Calculated properties

* a free-standing (110) film of 7 cation layers cut from rock salt (Fm-3m) ZnO, bare: one-shot HSE06 on r2SCAN+rVV10 orbitals and geometries (remark: not checked against measurements) energy of the crystal that it was cut from relative to the bulk wurtzite (P63mc) phase 256.7 meV per cation